Simulation summary

1. rhombohedral La2NiAg (R3m): vdW-DF E_f -0.23 eV per atom